{"formula": "monoclinic FeZr₄Ru₃Te₄", "sg": "No. 6", "xc": "r2SCAN+rVV10", "largest atomic moment [μB]": 1.94, "magnetisation [T]": 0.00, "size of the spin polarisation at Fermi level [%]": 0.00, "lead of parallel spins over the best other order [meV per magnetic atom]": -69}
{"formula": "triclinic Mn₈Sb₁₆O₃₃", "sg": "No. 1", "xc": "r2SCAN+U", "shear modulus [GPa]": 22, "Young's modulus [GPa]": 58}
{"formula": "monoclinic Ti₂NbC₂(11-1) surface", "sg": "No. 15", "xc": "r²SCAN", "surface energy [J/m2]": 2.5}
{"formula": "rhombohedral UNF₃", "sg": "No. 167", "xc": "r2SCAN+rVV10", "volume [Å³/atom]": 12}
{"formula": "tetragonal SrAgTeF", "sg": "No. 129", "xc": "r2SCAN+rVV10", "density [g/cm³]": 6.38, "energy above competing phases [meV/atom]": -25, "cohesive energy [eV/atom]": 4.30}
{"formula": "orthorhombic TaPd₃Te", "sg": "No. 38", "xc": "PBEsol", "shear modulus [GPa]": 45, "Young's modulus [GPa]": 111}
{"formula": "tetragonal CaB₂C₂", "sg": "No. 127", "xc": "r²SCAN", "density [g/cm³]": 2.67, "cohesive energy [eV/atom]": 6.35, "states at Fermi level [per eV per atom]": 0.109}
{"formula": "La2Ir2O7", "sg": "Imma", "case": "neutral O vacancy, O-rich", "xc": "r²SCAN", "defect formation energy [eV]": 3.7}
{"formula": "cubic PdAg₇", "sg": "No. 225", "xc": "r²SCAN", "energy of formation [eV/atom]": 0.0}
{"formula": "HfZr3Fe4Ge2Si2", "sg": "Pmm2", "xc": "r²SCAN", "largest atomic moment [μB]": 2.67, "magnetisation [T]": 0.60, "size of the spin polarisation at Fermi level [%]": 2, "lead of parallel spins over the best other order [meV per magnetic atom]": 18}
{"formula": "trigonal V₄Pt₂C₃", "sg": "No. 164", "xc": "r²SCAN", "energy of formation [eV/atom]": -0.6}
{"formula": "monoclinic Ba₂Y₂Si₂O₉", "sg": "No. 14", "xc": "r2SCAN0", "theoretical least direct gap [eV]": 7.31, "density [g/cm³]": 4.76}
{"formula": "triclinic Cs₂Mo₂O₇(001) surface", "sg": "No. 2", "xc": "r²SCAN", "surface energy [J/m2]": 0.1}
{"formula": "K6NaCu7Te7", "sg": "P63/m", "xc": "HSE06", "theoretical band gap with spin-orbit coupling [eV]": 1.51}
{"formula": "tetragonal Li₂Cd₃S₄", "sg": "No. 137", "xc": "r2SCAN+rVV10", "density [g/cm³]": 4.05, "cohesive energy [eV/atom]": 3.17}
{"formula": "NiHf(BO3)2", "sg": "C2/c", "xc": "r2SCAN+U", "shear modulus [GPa]": 93, "Young's modulus [GPa]": 240}